Calculations on a substitutional gold impurity (AuC) in cubic diamond (C) with DFT-r2SCAN yield a r_min(Au–C), charge state q = +2 of 1.89 Å, an Au off-site displacement, q = +2 of 0.06 Å, a r_min(Au–C), charge state q = -1 of 1.87 Å, an Au off-site displacement, q = -1 of 0.10 Å, a r_min(Au–C), charge state q = -2 of 1.90 Å and an Au off-site displacement, q = -2 of 0.05 Å.